First-principles data

monoclinic SnTiNb2S8 [Cm], two-dimensional structure, 1L | DFT-LDA (remark: doubtful: it includes the strain energy of another functional's geometry) | formation energy -1.1 eV per atom
LiBaGaP2 [C2/m], (100) surface, 10.8 Å film | DFT-LDA | ionization energy 3.5 eV
trigonal PbI2 [P3m1], two-dimensional structure, 3 monolayers | rVV10 | cleavage energy 0.3 J/m²
Sc4InGa3N8 [P3m1], neutral Ga vacancy (site 2 of 3), 48-atom cell | r2SCAN meta-GGA (remark: doubtful: the cells may differ in a second way, such as a distortion that only some of them made, so their differences needn't come from the stated change) | mean outward shift of the defect site's first shell of neighbours 1.358 Å